According to DFT-PBE, AlInO3 [R-3c] (-1% biaxial strain in the (0001) plane) has an atomic volume of 10.1 Å3/atom.